Simulation summary

formula & system & method & remark & result \\
\hline
alpha-quartz SiO$_2$ & interstitial N atom (N$_{i}$), charge -2, spin 1/2, about C1 symmetry, nucleus: O with 2 Si at 1.58 to 1.74 Å, 2.57 Å from the atom with the most spin & r2SCAN on HSE06 geometries & this charge is never the stable one; in a test radical the isotropic part was over 25% off the all-electron value & isotropic ¹⁷O HFCC 2.19 MHz; axial component of the ¹⁷O hyperfine tensor, (A∥ − A$_{iso}$)/2 -1.52 MHz \\
monoclinic HfO$_2$ & complex of a Si atom occupying a Hf lattice site and a C atom occupying an O lattice site (SiHf–CO), charge +3, spin 1/2, on the O site with 3 Hf at a mean 2.08 Å, about C1 symmetry, nucleus: O with 1 C at 1.33 Å and 2 Hf at 2.11 to 2.32 Å, 1.33 Å from the atom with the most spin & DD-PBE0 on HSE06 geometries & - & isotropic ¹⁷O HFCC -16.5 MHz; axial component of the ¹⁷O hyperfine tensor, (A∥ − A$_{iso}$)/2 -21.9 MHz; ¹⁷O quadrupole coupling constant -7.40 MHz; Voronoi spin population of the atom 0.127 electrons \\